Computed values

PBEsol gives the neutral Cu vacancy (V_Cu) in Ag2CuO4P [P1] (calculated in a cell of 32 atoms) (remark: doubtful: the cell isn't fully relaxed) a net spin moment of the cell of 0.407 μB and a largest spin moment on one atom of 0.148 μB.
HSEsol predicts that Ir substituting for Cu in CaCuO2 [P4/mmm] (1 in 8) has a net spin moment of the cell of 2 μB and a largest spin moment on one atom of 0.655 μB.
LDA gives a Zn substitutional on Cr (Zn_Cr) in CrH6Na3 [R-3] (1/7 substitution) (remark: doubtful: the moment doesn't fit the electron count, so bands are partly filled on this k-mesh) a net spin moment of the cell of 18.03 μB and a largest spin moment on one atom of 2.816 μB.
revTPSS gives a Zr substitutional on Sr (Zr_Sr) in cubic perovskite strontium titanate (25% Zr-doped) (remark: doubtful: the cells may differ in a second way, such as a distortion that only some of them made, so their differences needn't come from the stated change) a net spin moment of the cell of 0.024 μB and a largest spin moment on one atom of 0.009 μB.
r2SCAN gives neutral Cu at an interstitial site (Cu_i) in O8SiSrV2 [P-3] (calculated in a cell of 36 atoms) a net spin moment of the cell of 1 μB.
WC predicts that a Sb substitutional on Te (Sb_Te) in S2TeZn3 [P3m1] (1/4 substitution) (remark: doubtful: the moment doesn't fit the electron count, so bands are partly filled on this k-mesh) has a net spin moment of the cell of 0.556 μB and a largest spin moment on one atom of 0.220 μB.
r2SCAN predicts that Fe substituting for Sn in SnS2 [Fd-3m] (25% Fe) has a net spin moment of the cell of 2 μB and a largest spin moment on one atom of 2.065 μB.
r2SCAN predicts that an Au substitutional on Mo (Au_Mo) (site 2 of 2) in alpha-nickel molybdate [C2/m] (1/4 substitution) has a net spin moment of the cell of 7 μB and a largest spin moment on one atom of 1.635 μB.
vdW-DF-C09 predicts that the neutral Te vacancy (V_Te) in CsLaSTe [R3m] (calculated in a cell of 28 atoms) (remark: doubtful: the moment doesn't fit the electron count, so bands are partly filled on this k-mesh) has a net spin moment of the cell of 1.547 μB and a largest spin moment on one atom of 0.299 μB.
OFR2 gives a Li substitutional on Zn (Li_Zn) in O12Si3WZn3 [R3] (1/6 substitution) a net spin moment of the cell of 1 μB and a largest spin moment on one atom of 0.590 μB.
optB86b-vdW predicts that H substituting for O (next to 1 Si) in SnGeSi2O8 [P-4] (1 in 16) has a net spin moment of the cell of 1 μB and a largest spin moment on one atom of 0.334 μB.
HSE06 gives a Sn substitutional on Bi (Sn_Bi) in Bi2FeO6 [P4_2/mnm] (1/8 substitution) a net spin moment of the cell of 9.339 μB and a largest spin moment on one atom of 3.769 μB.
TASK predicts that a H substitutional on O (H_O) (next to 1 Te) in γ-tellurium dioxide (1/16 substitution) has a net spin moment of the cell of 0.999 μB and a largest spin moment on one atom of 0.320 μB.
r2SCAN predicts that V substituting for Ru in Ba2LaRuO6 [R-3] (1 in 4) (remark: not the ground state) has a net spin moment of the cell of 9 μB and a largest spin moment on one atom of 1.811 μB.
r2SCAN predicts that neutral H at an interstitial site (H_i) in Cl4Cs2F2Mn [I4/mmm] (calculated in a cell of 36 atoms) has a net spin moment of the cell of 13 μB and a largest spin moment on one atom of 2.759 μB.
SCAN gives Ga substituting for Te in TeO3 [R-3c] (1 in 8) a net spin moment of the cell of 3 μB and a largest spin moment on one atom of 0.370 μB.
r2SCAN predicts that the neutral Br vacancy (V_Br) (site 2 of 3) in BiBr5Sr4 [C2/m] (calculated in a cell of 30 atoms) has a net spin moment of the cell of 1 μB and a largest spin moment on one atom of 0.036 μB.
LDA predicts that a Si substitutional on P (Si_P) (next to 1 Al and 3 In) in Al3As2InP2 [R3m] (1/8 substitution) (remark: doubtful: the moment doesn't fit the electron count, so bands are partly filled on this k-mesh) has a net spin moment of the cell of 0.556 μB and a largest spin moment on one atom of 0.076 μB.
PBEsol+SOC gives a N substitutional on O (N_O) (6-fold site) in ClLaNb2O7Rb2 [P4/mmm] (14.3% N-doped) a net spin moment of the cell of 1 μB and a largest orbital moment on one atom, in size of 0.003 μB.
SOGGA predicts that a Co substitutional on Ge (Co_Ge) in stannite-type Cu2GeTe4Zn (1/4 substitution) (remark: doubtful: the moment doesn't fit the electron count, so bands are partly filled on this k-mesh) has a net spin moment of the cell of 2.11 μB and a largest spin moment on one atom of 1.443 μB.
r2SCAN gives a Cr substitutional on Ti (Cr_Ti) in half-Heusler GePtTi (12.5% Cr-doped) a net spin moment of the cell of 2 μB and a largest spin moment on one atom of 2.968 μB.
SCAN+rVV10 gives the neutral Li vacancy (V_Li) in Li2Na2O4Zr [C2/m] (calculated in a cell of 27 atoms) a net spin moment of the cell of 1 μB and a largest spin moment on one atom of 0.192 μB.
BEEF-vdW predicts that a neutral Cd vacancy in Cd2Zn2SSe3 [Amm2] (32-atom cell) (remark: doubtful: the moment doesn't fit the electron count, so bands are partly filled on this k-mesh) has a net spin moment of the cell of 0.739 μB and a largest spin moment on one atom of 0.152 μB.
MS0 predicts that the neutral As vacancy (V_As) in AsCsP2Zn4 [P4/mmm] (calculated in a cell of 32 atoms) (remark: doubtful: the moment doesn't fit the electron count, so bands are partly filled on this k-mesh) has a net spin moment of the cell of 0.829 μB and a largest spin moment on one atom of 0.030 μB.
TASK predicts that a Bi substitutional on S (Bi_S) (site 2 of 3) in ordered Hg0.25Zn0.75S [Pmn2_1] (1/16 substitution) has a net spin moment of the cell of 1 μB and a largest spin moment on one atom of 0.319 μB.
r2SCAN gives a Te substitutional on Br (Te_Br) in Br2Cl2Hf [P2/c] (1/12 substitution) a net spin moment of the cell of 1 μB and a largest spin moment on one atom of 0.515 μB.
r2SCAN gives a Pb substitutional on In (Pb_In) (next to 1 As and 3 P) in As5Ga4In2P [P3m1] (12.5% Pb-doped) (remark: doubtful: the moment doesn't fit the electron count, so bands are partly filled on this k-mesh) a net spin moment of the cell of 0.556 μB and a largest spin moment on one atom of 0.081 μB.
r2SCAN predicts that a Bi substitutional on Te (Bi_Te) in AgLaS2SrTe [Cmcm] (25% Bi-doped) (remark: doubtful: the k-mesh, or the interpolation on it, may be too coarse) has a net spin moment of the cell of 0.333 μB and a largest spin moment on one atom of 0.091 μB.
HSE06 predicts that the neutral P vacancy (V_P) (site 3 of 4) in Ga6InP7 [P1] (calculated in a cell of 28 atoms) (remark: doubtful) has a net spin moment of the cell of 0.500 μB and a largest spin moment on one atom of 0.066 μB.
vdW-DF2 predicts that the neutral Mg vacancy (V_Mg) in BaMg2S3 [Immm] (calculated in a cell of 30 atoms) (remark: doubtful: the moment doesn't fit the electron count, so bands are partly filled on this k-mesh) has a net spin moment of the cell of 1.636 μB and a largest spin moment on one atom of 0.207 μB.
r2SCAN gives an Ag substitutional on Cu (Ag_Cu) in CuMnNaSe2 [Cm] (1/6 substitution) a net spin moment of the cell of 0.000 μB and a largest spin moment on one atom of 4.312 μB.
TASK gives a Cd substitutional on B (Cd_B) in magnesium boron nitride (Mg3BN3) [P4/mmm] (1/4 substitution) a net spin moment of the cell of 1 μB and a largest spin moment on one atom of 0.215 μB.